NbAs2 (space group C2/m, No. 12), (100) slab, 4.1 Å thick layer
functional: PBE
mean NN distance: 2.586 Å
film thickness (nucleus to nucleus): 3.316 Å
minimum nearest-neighbour distance: 2.547 Å

PbSn4Se5 (space group I4/mmm), (100) surface, 4.2 Å film
functional: PBEsol
mean NN distance: 2.759 Å
film thickness (nucleus to nucleus): 2.203 Å
minimum nearest-neighbour distance: 2.747 Å

AlCu (space group R-3m), (11-20) surface, 8.2 Å film
functional: PBEsol
mean NN distance: 2.532 Å
film thickness (nucleus to nucleus): 6.999 Å
minimum nearest-neighbour distance: 2.445 Å

D0a NbNi3, (100) slab, 8.4 Å thick layer
functional: PBEsol
mean NN distance: 2.486 Å
film thickness (nucleus to nucleus): 6.250 Å
minimum nearest-neighbour distance: 2.420 Å

Ti2CN (space group R-3m), (11-20) surface, 6.0 Å film
functional: LDA
mean NN distance: 1.984 Å
film thickness (nucleus to nucleus): 4.473 Å
minimum nearest-neighbour distance: 1.952 Å

tetragonal WSi2, (001) slab, 3.9 Å thick layer
functional: PBEsol
mean NN distance: 2.514 Å
film thickness (nucleus to nucleus): 2.480 Å
minimum nearest-neighbour distance: 2.480 Å

GaN, slab model of the (110) surface, ~8 Å thick, outermost Ga replaced by B
functional: PBE
mean NN distance: 1.721 Å
distance between the outermost atomic planes: 5.720 Å
substituent–host nearest-neighbor distance in the film: 1.475 Å

Sn3C2Ge (space group P3m1, No. 156), (11-20) slab, 3.8 Å thick layer
functional: PBE
mean NN distance: 2.190 Å
film thickness (nucleus to nucleus): 3.437 Å
minimum nearest-neighbour distance: 2.081 Å